crystal  symmetry  system  method  result
HfPd5Sb2  I4/mmm, tetragonal  (0 0 1) facet  DFT (r2SCAN)  work function φ 4.57 eV
SmZrO2N  Pmn2_1, orthorhombic  (0 1 0) facet  the study of adsorption in HSE06 (starting from r2SCAN's structures)  HSE06 adsorption energy of CO -0.33 eV